Simulation summary

MACE-MPA-0 (machine-learned potential) predicts that TaMoRu2Au2 (space group Amm2) (remark: doubtful: the cell and its end members may not have kept one structure) has a ΔE_mix vs. I4mm TaRuAu and I4mm MoRuAu of 16.57 meV atom⁻¹.